SrRh6As4 [#187], substitutional Sb impurity at the As site (Sb_{As}) (9-fold site), 1 in 12; mBEEF; D(E) averaged from about 0.4 eV below to about 0.4 eV above E_F 0.465 states/eV per atom
pyrite-type PdSe2, substitutional Na impurity at the Pd site (Na_{Pd}), 1 in 8; r²SCAN; D(E) averaged from about 0.4 eV below to about 0.4 eV above E_F 0.521 states/eV per atom
Sc5Te3 [#193]; r²SCAN; D(E) averaged from about 0.4 eV below to about 0.4 eV above E_F 0.812 states/eV per atom
GaB4P5 [#160], neutral vacancy on the B sublattice (V_{B}) (site 3 of 4), 40-atom cell, from the pure elements; r²SCAN+SOC (remark: doubtful: it includes the strain energy of another functional's geometry); ΔE_f 3.53 eV
V4Rh5, (100) film, about 8 Å thick ({110} on the underlying cubic axes), with Ir for the outermost Rh; rev-vdW-DF2; D(E) averaged from about 0.2 eV below to about 0.2 eV above E_F 1.085 states/eV per atom
Ca4RhAu3 [R-3m], neutral Au vacancy (8-fold site), 32-atom cell; mTASK; D(E) averaged from about 0.4 eV below to about 0.4 eV above E_F 0.420 states/eV per atom
(001) CrFe2Pd8 surface [#12], 11.6 Å film; GGA-PBEsol (remark: not the ground state); calculated band gap E_g 0.00 eV
AlTa2W5 [#6]; HSE; average volume per atom 16.2 A^3/atom
Sr2P2O7 [#12]; HLE16; calculated band gap E_g 6.72 eV
Sc4N2Se3 [#12]; HSEsol; calculated smallest direct gap 2.311 eV
BaRhPtIn2 [P4/nmm]; r²SCAN+SOC (remark: doubtful: it includes the strain energy of another functional's geometry); formation energy per atom -0.66 eV per atom
hexagonal ZnSe, substitutional C impurity at the Se site (C_{Se}), 1 in 18; GGA-PBEsol (remark: doubtful); M_tot per cell 0.275 μ_B; largest local magnetic moment (spin contribution) 0.075 μ_B
ZrVTe4, substitutional Br impurity at the Te site (Br_{Te}) (next to 1 V and 2 Zr) in a sheet, 1 in 24; GGA-PBEsol (remark: doubtful); M_tot per cell 8.684 μ_B
Zr2PdNi3Al2 [#156]; r²SCAN+SOC; D(E) averaged from about 0.4 eV below to about 0.4 eV above E_F 0.576 states/eV per atom
HfTiBi [#62]; r²SCAN; D(E) averaged from about 0.4 eV below to about 0.4 eV above E_F 0.729 states/eV per atom
Ga4AlN3P2 [#5], substitutional Zn impurity at the Ga site (Zn_{Ga}) (4-fold site), 1 in 12; WC; calculated largest energy gap near the Fermi level 1.190 eV; calculated occupied-unoccupied gap 0.000 eV